Computed values

Compound, Symmetry, System, Functional, Remark, Conduction-band effective mass [m₀]
rhombohedral H₆VO₃F₃, R3m, external pressure of 6 GPa, LDA+U, doubtful, 7.18
cubic LiVRuSi, F4̄3m, -, HSE, -, 0.62
monoclinic CsRbCu₄Cl₄I₂, Pm, -, r²SCAN, -, 0.41
SrZnO2, R-3m, -2% biaxial strain in the (10-10) plane, HSE, -, 0.54
monoclinic C₃H₉ClSi, P2₁/m, external pressure of 4 GPa, r²SCAN+D3(BJ), -, 1.11
Mn2GeCl6, C2/m, -, HISS, doubtful, 0.88
tetragonal chromous oxide, P4₂/mmc, "(001) biaxial strain, ε = -1.6%", r²SCAN, -, 0.89
BaCuTeF, P4/nmm, -, LDA, -, 0.32